Li2Mg3Ti6O16 (lithium magnesium titanium oxide) (P21, monoclinic) by r2SCAN → incompressibility 125 GPa
Sr3Ta2O8 (strontium tantalum oxide) (R-3m, rhombohedral) by r2SCANh → computed min. direct gap 5.70 eV, theoretical density 6.14 g/cm3, energy above the convex hull of competing phases 100 meV atom⁻¹
Ag2FeGeS4 (Pmn21, orthorhombic) by r2SCAN → formation energy from the elements -0.4 eV per atom
Pt2AuPb4 (R-3m), (10-17) surface by r2SCAN → vacuum work function 4.1 eV
Cu2CdSnTe2Se2 (Fmm2), (010) surface by r2SCAN → surface energy 0.4 J m-2
Nb2Te4O13 (Pc, monoclinic) by at 0 K, r2SCAN → maximum clamped Pockels coefficient r^S 3.49 pm/V, largest clamped electro-optic figure of merit n³r/ε with ε along the field 1.67 pm/V, n³r^S in the optimum orientation 35.5 pm/V
intermetallic Mn6RhPt(111) surface (P4/mmm, tetragonal) by r2SCAN → surface energy 1.9 J m-2
KSrBi2O6 (I-42m) by r2SCAN → volume 15 Å³ per atom
Sc2GeTe4 (C2/m), temperature: 300, carriers: electrons, doping: 19 by r2SCAN → AMSET electron mobility along the second-best axis at 300 K 62 cm² V⁻¹ s⁻¹, relative contribution of polar optical phonons to electron scattering in the pure crystal at 300 K 98 %, electron POP scattering rate at 300 K (undoped crystal) 63.9 per ps, AMSET-calculated mobility at 300 K for an electron concentration of 10¹⁹ cm⁻³ 65 cm² V⁻¹ s⁻¹, electrical conductivity at an electron concentration of 10¹⁹ cm⁻³ and 300 K (AMSET) 105 S/cm, AMSET-calculated best-axis power factor (PF) at 300 K, maximized over electron concentration 17.0 μW/(cm K²)
Ta5Sb4 (tantalum antimonide) (I4/m, tetragonal) by r2SCAN+rVV10 → incompressibility 118 GPa
Ga2Sn2Se5 (gallium tin selenide) (Pna21, orthorhombic) by r2SCAN → formation energy from the elements -0.6 eV per atom
cubic spinel zinc gallium oxide by HSE06 with spin-orbit coupling where it matters, at 300 K → conduction-band DOS effective mass from HSE06 0.28 m_0